At the r²SCAN + spin-orbit coupling level, positive charge carriers (holes) in orthorhombic dicopper oxide [Cmcm] (remark: The undoped crystal's own electrons and holes change the coefficient by 10 μV/K or more up to 10¹⁸ per cm³ at 600 K and up to 10¹⁹ at 900 K, and the second set's often at heavier doping and lower temperature too. Those values, of which some even have their sign reversed, hang on the gap, and on giving electrons and holes the same relaxation time. r2SCAN usually makes a gap too narrow. HSE06 gives these bands a gap of 1.89 eV) shows a 600 K Seebeck coefficient when doped to 1e+18 carriers per cubic centimeter of 609 μV K⁻¹, a 600 K Seebeck coefficient when doped to 1e+19 carriers per cubic centimeter of 574 μV K⁻¹, a 600 K Seebeck coefficient when doped to 1e+20 carriers per cubic centimeter of 379 μV K⁻¹ and a 600 K Seebeck coefficient when doped to 1e+21 carriers per cubic centimeter of 193 μV K⁻¹.

At the r²SCAN + spin-orbit coupling level, electrons in the conduction band of tetragonal barium dioxide shows a 600 K Seebeck coefficient when doped to 1e+18 carriers per cubic centimeter of -530 μV K⁻¹, a 600 K Seebeck coefficient when doped to 1e+19 carriers per cubic centimeter of -334 μV K⁻¹ and a 600 K Seebeck coefficient when doped to 1e+20 carriers per cubic centimeter of -152 μV K⁻¹.